First-principles data

Q: What does r2SCAN+rVV10 give for the etch step (*O)2Si(CH3)2 + HF(g) → (*O)2SiF(CH3) + CH4(g) (HF replacing CH3) on amorphous SiO2 with a surface Si-CH3 density of 4.1 nm⁻² (fourfold-coordinated Si, initially 1.64/1.65 Å from its O neighbors and 1.84/1.85 Å from its C neighbors, 1.84 Å bond dissociates, 1.45 nm² simulation cell) (remark: one patch of a glass that a learned potential made; one site of one small amorphous model)?
A: The zero-point correction to the activation barrier (from the adsorbed state) is -0.06 eV, the zero-point correction to the transition-state energy (relative to the separated reactants) is 0.01 eV and the zero-point correction to the adsorption energy before reaction is 0.06 eV.